DFT results

* tetragonal Ni8Ge (space group I4/mmm): r2SCAN theoretical band gap E_g 0.00 eV
* cubic Sr2LuFeO6 (space group Fm-3m), -2% biaxial strain in the (001) plane: TM (remark: not the ground state) theoretical band gap E_g 0.33 eV